Simulation summary

Q: What does RPBE//r²SCAN+rVV10 give for the reaction SiMe3(NMe2) → C5H14NSi* + H* (by C-H scission; SiMe3(NMe2) = (dimethylamino)trimethylsilane) on disordered RuO$_{2}$ layer on Ru(0001), with 3.8 OH per nm² (a model of ruthenium's native oxide) (supercell area of 1.57 nm²) (remark: not checked against measurements; its electronic state is in doubt; one patch of a glass that a learned potential made)?
A: The reaction energy (from the separated reactants to the adsorbed products) is -0.49 eV.

Task: estimate the rev-vdW-DF2 result for the reaction CF3* → CF2* + F* on Cu(111) (remark: not checked against measurements).
Answer: reaction energy (each species adsorbed separately) 0.24 eV

Task: estimate the ωB97M-V//r²SCAN+rVV10 result for the reaction [C5H13O2Si]* + Ru(chd)(CO)3 → [C5H13O2Si]Ru(chd)(CO)2* + CO (Ru(chd)(CO)3 = tricarbonyl(1,3-cyclohexadiene)ruthenium) at a full inhibitor layer of trimethoxy(propyl)silane (bound by Si(nPr)(OMe)3 + H* → SiC5H13O2* + CH4O; 2.8 per nm²), less one molecule per cell, on amorphous SiO$_{2}$ with 4.1 OH per 100 Å² of surface (supercell area of 1.45 nm²) (remark: not checked against measurements; one patch of a glass that a learned potential made; the slab has a lower form).
Answer: reaction energy (from the separated reactants to the adsorbed products) 0.51 eV

Task: estimate the rev-vdW-DF2 result for the reaction Sc(Me-amd)* → Sc(CH3NC(CH3)NCH2)* + H* on Sc/Si-terminated ScSi(010) (axes c < a < b) (Me-amd: N,N'-dimethylacetamidinate) (remark: this method puts whole depositions too far uphill; the program warned about an electronic state).
Answer: reaction energy (each species adsorbed separately) 0.11 eV

Q: What does rev-vdW-DF2//r²SCAN+rVV10 give for the reaction MoCp2H2 → MoH(C5H5)2* + H* (MoCp2H2 = bis(cyclopentadienyl)dihydridomolybdenum) on OH-terminated a-WO$_{3}$ (4.1 OH/nm²) as a model for tungsten native oxide (supercell area of 1.46 nm²) (remark: not checked against measurements; one patch of a glass that a learned potential made)?
A: The reaction energy (from the separated reactants to the adsorbed products) is -0.50 eV.

Task: estimate the rev-vdW-DF2//r²SCAN+rVV10 result for the reaction [O]* + MoCp2H2 → H* + [O]MoH(C5H5)2 (MoCp2H2 = bis(cyclopentadienyl)dihydridomolybdenum) at a full inhibitor layer of acetic acid (bound by AcOH → C2H3O* + O* + ½ H2; 3.9 per nm²), less one molecule per cell, on Mo(110) (clean surface) (supercell area of 1.54 nm²) (remark: not checked against measurements).
Answer: reaction energy (from the separated reactants to the separated products) 2.39 eV

Task: estimate the r²SCAN+rVV10//rev-vdW-DF2 result for the reaction IrCl3* + SiH3* → IrCl2* + SiH3Cl* on Si-terminated IrSi(011) (axes b < a < c) (remark: this method puts whole depositions too far uphill; a bond is so stretched that an adsorbate may be little more than its pieces).
Answer: reaction energy (each species adsorbed separately) 0.91 eV

Task: estimate the optB88-vdW//rev-vdW-DF2 result for cyclo[C(CHCH)CHCHCHCHCH]* → cyclo[C(CHCH)CCHCHCHCH]* + H* on Ru(10$\bar{1}$5) (remark: not checked against measurements).
Answer: reaction energy (each species adsorbed separately) 0.01 eV

Task: estimate the rev-vdW-DF2//r²SCAN+rVV10 result for the reaction MoO2Cl2 → MoO2Cl* + Cl* at a full inhibitor layer of trimethoxy(propyl)silane (bound by Si(nPr)(OMe)3 → SiC5H13O2* + CH3O*; 1.3 per nm²), less one molecule per cell, on pristine C54-TiSi$_{2}$(001) (supercell area of 1.57 nm²) (remark: not checked against measurements; other bonds change too; the inhibitors move aside, over an unknown barrier; the slab has a lower form).
Answer: reaction energy (from the separated reactants to the adsorbed products) -5.83 eV

Task: estimate the rev-vdW-DF2 result for the reaction AlH* → Al* + H* on Rh(111) (remark: this method puts whole depositions too far uphill).
Answer: reaction energy (each species adsorbed separately) -0.19 eV

Task: estimate the PBE0-D3(BJ) on r²SCAN+rVV10 geometries result for the reaction Si-Si + NH3 → Si-NH2 + H-Si of one molecule with one Si-Si bond in Si$_{44}$O$_{66}$ model of amorphous SiOₓ with x = 1.5 (single site chosen for a low-energy TS: bond length 2.42 Å, Si under attack bound to 2 O and 2 Si, departing Si bound to 2 O and 2 Si with angles of 102°, 111° and 117° to that bond) (remark: the same calculation in r2SCAN+rVV10 missed its lab check on reaction energies; the glass is a bond-switching model).
Answer: reaction energy (from the free gas and the empty glass, negative if favourable) -1.14 eV

Q: What does rev-vdW-DF2//r²SCAN+rVV10 give for the reaction H* + H* → H2(g) (recombinative desorption) at neighbouring atoms of two dimers in one row (Si-H and Si-H) on H-covered Si(001)-2×1, calculated in a cell of four dimers (1.18 nm² cell) (remark: not checked against measurements)?
A: The reaction energy (to the separated products) is 2.25 eV, the reaction energy (to the adsorbed products, before desorption) is 2.16 eV and the desorption energy of the gaseous product is 0.08 eV.